2H-tungsten(IV) telluride, point defect v_Te, defect formation energy minimized over growth conditions / r2SCAN+rVV10 with HSE06 band edges / defect formation energy at mid-gap 2.76 eV
inverse spinel magnesium gallium oxide(110) slab [#91], outermost layer half a plane of Ga, subsurface MgGaO₄ and Ga / r2SCAN / energy of filled surface states above the top of the valence band 0.66 eV / mean in-plane tensile surface stress -0.6 N/m